DFT results

| Crystal | Case | Theory | Remark | Result |
|---|---|---|---|---|
| a-SiO2 terminated by OH at an areal density of 4.1 nm⁻² | band of the Si-O stretch of OH bonded to Mo and Si (mixed with the Si-O stretch of OH bonded to Si; one mode per cell) at the reacting site before the step O-H* + O-MoOCl3* → (O)2MoOCl2* + HCl (earlier: MoOCl4 binds at O-H and loses Cl as HCl), lateral cell size 1.5 nm² | r2SCAN+rVV10 | such values missed their lab check in r2SCAN+rVV10; one small patch, and a learned potential made the glass | harmonic wavenumber 899 cm-1 |
| otherwise H-covered Si(110) | band of the umbrella of SnH3 bonded to Si (one mode per cell) at the reacting site after the step SnH4(g) → SnH3* + H* (at two bonded surface atoms (bare Si and bare Si)), 1.3 nm² cell | r2SCAN+rVV10 | the product may have lower forms | harmonic wavenumber 667 cm-1; harmonic wavenumber with D in place of H 481 cm-1 |